Within r2SCAN+rVV10, Mg₃SbAs (R3̄, no. 148) is found to have a heat of formation of -0.57 eV per atom.